Rb<sub>3</sub>Pb<sub>2</sub>Br<sub>2</sub>Cl<sub>5</sub> (I4/mmm, no. 139) by r2SCAN+rVV10 -> m<sub>e</sub>* in the ab plane 0.28 m_0, conduction-band effective mass along c 7.5 m_0